{"formula": "Au2 Cd1 Ge1 Se4", "sg": "Amm2", "xc": "DFT (PBEsol)", "formation energy [eV/atom]": -0.10}
{"formula": "B1 Ga1 N2", "sg": "P3m1", "case": "+1% biaxial strain in the (0001) plane", "xc": "DSH", "theoretical Eg^dir [eV]": 5.246}
{"formula": "Cl7 Nb3 Te1", "sg": "P3m1", "xc": "r2SCAN+D3(BJ)", "mass density [g cm⁻³]": 4.024, "average nearest-neighbor distance [Å]": 2.497, "cell parameter a [Å]": 6.876, "c [Å]": 6.596, "Cl-site bond distance averaged over the first neighbor shell [Å]": 2.514}
{"formula": "Nb4Mo3Ru2 intermetallic", "sg": "P-3m1", "xc": "PET-OMat-S (machine-learned potential)", "remark": "without LO-TO splitting", "ω_max(Γ) [cm⁻¹]": 226}